HSE06 run on double perovskite NiMnIn₂O₆, (010) facet, 8.0 Å thick film finished: conduction band minimum below the vacuum level = 4.67 eV
PBEsol run on ordered OsSi₀.₅Ge₀.₅ (P2₁) finished: vL (polycrystal) = 4.765 km/s, transverse elastic wave velocity in the polycrystal = 2.348 km/s, θD from the mean sound velocity = 325.6 K